Simulation summary

Calculations on TiWO5 (I4mm) (on the lattice of HfWO5) with r2SCAN+rVV10 yield a calculated smallest direct gap of 0.921 eV.
Calculations on ReO3-type tungstic oxide ((110) in-plane biaxial strain of +0.8%) with HSEsol yield a calculated smallest direct gap of 2.735 eV. As measured, unstrained WO3 (P21/c) has a smallest direct gap of 3.5 eV (direct optical gap, photoelectrochemical).
Calculations on a 2D sheet of In4Ga2Se5S (isotropic in-plane strain of +0.75%) with PBE0@PBE yield a calculated smallest direct gap of 3.166 eV.
Calculations on Y2InGaO6 (P-6m2) (at 16 GPa) with PBEsol yield a calculated smallest direct gap of 3.183 eV.
Calculations on CuAlSiSe4 (I-4) (+3% biaxial strain in the (001) plane) with PW91+U yield a calculated smallest direct gap of 1.872 eV.
Calculations on Ga2AlAs2Sb (Imm2) (ε_[100] = -1.5%, uniaxial) with r2SCAN yield a calculated smallest direct gap of 0.789 eV.
With HSE06, we obtain for beta-YDS (ε_[001] = +1%, uniaxial) a calculated smallest direct gap of 6.561 eV.
With PBEsol+D3, we obtain for Be4TeO7 (F-43m) a calculated smallest direct gap of 1.387 eV.
With HSE06, we obtain for RuAs2 (Pnnm) (on the lattice of RuP2) a calculated smallest direct gap of 1.595 eV.
Calculations on RbTlBi2O4 (C2) (ε_[100] = +1%, uniaxial) with HSE06@PBE yield a calculated smallest direct gap of 3.213 eV.
With HSE06@PBE, we obtain for ordered Ge0.125Si0.875 (I-42m) a calculated smallest direct gap of 1.260 eV.
Calculations on SnMgS2 (P4mm) with HSE06@PBE yield a calculated smallest direct gap of 2.097 eV.
Calculations on TiSn2S4Se2 (P3m1) ([1-100]–[0001] shear strain: +6.75%) with rev-vdW-DF2 (remark: doubtful: the gap is so narrow that the bands may be crossed or inverted) yield a calculated smallest direct gap of 0.293 eV.
With HSE06@PBE, we obtain for K2NiF4-type barium orthostannate a calculated smallest direct gap of 4.673 eV.
With HSE06@PBE, we obtain for Na5InSe2S2 (P21) a calculated smallest direct gap of 2.648 eV.
Calculations on Cd2Zn6S6TeSe (Pm) ((100) in-plane biaxial strain of +3%) with HSE06@PBE yield a calculated smallest direct gap of 1.372 eV.